Simulation summary

Within PBEsol on r2SCAN+rVV10 geometries, Ruddlesden-Popper Sr2TiO4 with 2 Al for Ti and 1 O vacancy in 4 formula units (lowest arrangement found, stress-free, space group Cmmm, the ideal Ruddlesden-Popper cell's axes a ≤ b) (remark: this method missed its lab check) is found to have a high-frequency dielectric constant along a of 4.45, an ε$_{∞}$ along b of 4.46 and an optical-frequency dielectric constant for E ∥ c of 4.29.
Within rev-vdW-DF2//r2SCAN+rVV10, the reaction C6H6N* + H2O → aniline + OH* at a full inhibitor layer of aniline (bound by aniline → C6H6N* + ½ H2; 2.0 per nm²) on pristine W(110) (1.48 nm² supercell) (remark: r2SCAN+rVV10 missed its lab check on layers' densities and losses; a higher saddle may lie on the way; includes a rearrangement of the surface; the saddle covers only part of the step; the top comes before the co-reactant splits) is found to have a ΔE‡ (from the adsorbed state) of 0.59 eV.
Within r2SCAN meta-GGA, an O atom (bonded to 1 In, 1 Ga and 2 Zn; 3.78 Å from the defect) at an O vacancy holding one H (charge -1; as H on metal; the missing O was bonded to 2 In, 1 Ga and 1 Zn; nearest metals Zn at 2.1 Å, Ga at 2.2 Å, In at 2.6 Å, Ga at 3.2 Å and In at 3.2 Å) in low-density amorphous InGaZnO$_{4}$ (4.75 g/cm³) (remark: such values missed their lab check; a learned potential made the glass; it may ionize in a larger cell; metals trap two of the electrons, and in HSE06 such forms are almost never as stable as charge +1; includes a lasting rearrangement of the glass) is found to have a C_Q (e²qQ/h) of ¹⁷O of -3.33 MHz and an asymmetry parameter of the nuclear quadrupole interaction of 0.15.
Co(tmeda)Cl2 adsorbed on Co(0001) (tmeda: tetramethylethylenediamine) was studied in rev-vdW-DF2 (remark: a bond is so stretched that an adsorbate may be little more than its pieces; some starts fell apart, so it may be short-lived), where its change in zero-point vibrational energy (ZPVE) upon adsorption equals 0.02 eV, its Bader charge on the adsorbate (net) equals -0.45 e, its work function change upon adsorption at one adsorbate per 1.33 nm² equals -1.74 eV and its maximum harmonic vibrational wavenumber of the adsorbate equals 3057 cm-1.